| compound | system | method | remark | transition level above valence band of amorphous Si3N4 (0/-1) [eV] |
|---|---|---|---|---|
| aluminum substituting for a threefold-coordinated silicon atom bonded to three nitrogen atoms close to the interface of SiO₂ on Si₃N₄ | in the amorphous Si₃N₄, 2.0 Å away from interface 1 | HISS | one site in one model; the same calculation in HSE06 missed its lab check | 3.74 |